First-principles data

rVV10 run on trigonal Hf2TiSe3Te3 [No. 156] finished: frequency of the lowest Γ-point optical mode (negative values denote imaginary frequencies) = 18.06 1/cm
r2SCAN run on tetragonal intermetallic V6WPt [No. 139] finished: frequency of the lowest Γ-point optical mode (negative values denote imaginary frequencies) = 141.2 1/cm